1. In4As3Sb (R3m), -1.5% (0001) biaxial strain: GGA-PBEsol (remark: without LO-TO splitting) highest optical phonon frequency at Γ 217 cm^-1
2. Cd2Hg2STe3 (R3m): optB88-vdW enthalpy of formation -0.27 eV/atom